Simulation summary

Compound; Symmetry; System; Theory; Remark; Result; measured
Co4PtNi; P6/mmm; -; EAM (force field); -; softest optical mode frequency at q = 0 (negative if unstable) -92.58 cm-1; -
Y₂Pt₃PdGe₄; P-4m2, #115; neutral vacancy on the Pt sublattice (V_Pt) (4-fold site), 30-atom supercell, elemental reference states; PET-OMAD-S (machine-learned potential); -; E_f 1.6 eV; -
Sc4Pt2PdAg; R-3m; neutral Sc vacancy (8-fold site), 32-atom cell; r2SCAN meta-GGA; -; "mean outward displacement of first-shell atoms from the defect site -0.271 Å; displacement d_max of the most displaced host atom 1.005 Å"; -
WMo₃Se₄Te₄; Pmm2, #25; -; HSE06 hybrid DFT; -; "theoretical largest eigenvalue gap in the neighborhood of the Fermi level 1.216 eV; theoretical E_gap (HOMO-LUMO) 1.216 eV"; -
(110)-oriented La₈Ag₂Al surface; C2/m, #12; film 4.9 angstroms in thickness; r2SCAN+SOC; -; work function 2.8 eV; -
(001)-oriented Pt₂Cu₁₃ surface; P-1, #2; film 10.9 angstroms in thickness; rev-vdW-DF2; doubtful: it includes the strain energy of another functional's geometry; specific surface energy 1.8 J/m²; -
AmCl₃ (americium trichloride); P6₃/m, #176; -; DFT-LDA; doubtful; "density of states N(E) averaged over approximately EF ± 0.4 eV 1.742 states/eV per atom; degree of spin polarisation around EF 100 %"; -
(101)-oriented PdAuIn₄ surface; P4/mmm, #123; film 7.4 angstroms in thickness; vdW-DF3-opt2; -; theoretical Eg 0.0 eV; -
Cu₄O₃; I4₁/amd, #141; In dopant on a Cu site (In_Cu) (4-fold site), 1 of 16 replaced; r2SCAN meta-GGA; -; substitutional energy -0.8 eV; -
(110)-oriented MgY₃Pd₂CuAl₂ surface; Amm2, #38; film 7.5 angstroms in thickness; DFT (PBEsol); -; work function 3.3 eV; -
MnScBiFeO₆; R3, #146; -; r2SCAN meta-GGA; -; largest local spin magnetic moment μ_spin 3.573 μB; -
(001)-oriented BaPtIn₂ surface; Cmcm, #63; film 12.0 angstroms in thickness; MVS; -; work function 3.8 eV; -
(110)-oriented Ca₅Ag surface; P4/mmm, #123; film 10.6 angstroms in thickness; DFT (PBEsol); doubtful; density of states N(E) averaged over approximately EF ± 0.2 eV 1.094 states/eV per atom; -
NbRh; Pmma, #51; Ag dopant on a Rh site (Ag_Rh) (site 1 of 2), 1 of 12 replaced; DFT-LDA; doubtful: it includes the strain energy of another functional's geometry; substitutional energy 1.5 eV; -
Y₂ZnSb₄; P-4m2, #115; Bi dopant on a Sb site (Bi_Sb) (site 3 of 3), 1 of 16 replaced; DFT-LDA; -; density of states N(E) averaged over approximately EF ± 0.4 eV 0.315 states/eV per atom; -
W₂MoS₄Te₂; -; neutral Te antisite on the S site (Te_S) (site 4 of 4) in a sheet, 27-atom supercell, elemental reference states; SevenNet-l3i5 (machine-learned potential); -; E_f 1.1 eV; -
A15 Nb₃Ir; -; Si dopant on an Ir site (Si_Ir), 1 of 8 replaced; SevenNet-0 (machine-learned potential); -; substitutional energy 0.3 eV; -
wolframite-type nickel(II) molybdate; P2/c, #13; -; PBEsol+DMFT; not the ground state; "largest long-lived d-shell local moment in the paramagnetic state 1.780 μB; maximum short-time (τ = 0) d-shell moment 1.849 μB"; -
(110)-oriented Sc₂PdCu surface; P4/mmm, #123; film 9.2 angstroms in thickness; HSE06 hybrid DFT; doubtful; density of states N(E) averaged over approximately EF ± 0.2 eV 0.568 states/eV per atom; -
NbAu₂; P6/mmm, #191; Pd dopant on an Au site (Pd_Au), 1 of 18 replaced; PBEsol+DMFT; -; "largest long-lived d-shell local moment in the paramagnetic state 0.117 μB; maximum short-time (τ = 0) d-shell moment 1.777 μB"; -
(11-20)-oriented NaCuBrI surface; P3m1, #156; film 8.7 angstroms in thickness; BEEF-vdW; doubtful: it includes the strain energy of another functional's geometry; specific surface energy 0.1 J/m²; -
Nb₃SnS₆; P6₃22, #182; Sb dopant on a Nb site (Sb_Nb) (site 2 of 2), 1 of 12 replaced; HSE06 hybrid DFT; -; density of states N(E) averaged over approximately EF ± 0.4 eV 0.244 states/eV per atom; -
Fe₂C (diiron carbide); -; (010)-oriented film, t ≈ 10 Å, outermost Fe atoms replaced with Cr; HSE06 hybrid DFT; -; net magnetic moment μ 1.5 μB per atom; -
YCuS₂; Pnma, #62; -; HSE06 hybrid DFT; -; "theoretical largest eigenvalue gap in the neighborhood of the Fermi level 2.689 eV; theoretical E_gap (HOMO-LUMO) 2.689 eV"; -
CaScPt₂Ga₂; P-3m1, #164; -; r2SCAN meta-GGA; -; density of states N(E) averaged over approximately EF ± 0.2 eV 0.524 states/eV per atom; -
Sr₂SI₂; C2/m, #12; -; HSE06+D3; -; theoretical Eg 4.0 eV; -
Pd3Se4; R-3m; -; rMS-RPBEl; -; density of states N(E) averaged over approximately EF ± 0.4 eV 0.373 states/eV per atom; -
K2NiO2; -; (110) film, about 11 Å thick; PBEsol+SOC; -; "largest local spin magnetic moment μ_spin 1.198 μB; max. abs. orbital moment on a single atom 0.011 μB"; -
Rb₂Be₈AsP₅; P2/m, #10; -; r2SCAN meta-GGA; -; volume per atom 17 A^3/atom; -
Ta (elemental tantalum); Fd-3m, #227; -; optB88-vdW; -; theoretical Eg 0.0 eV; Ta (phase not stated): band gap 0 eV (a metal, no gap)
Ag5In2Sn2; P-1; (010) surface, 5.1 Å film; PET-OMAD-S (machine-learned potential); -; specific surface energy 0.6 J/m²; -
Si2CGe; Fmm2; (110) surface, 4.9 Å film; r2SCAN meta-GGA; -; specific surface energy 1.2 J/m²; -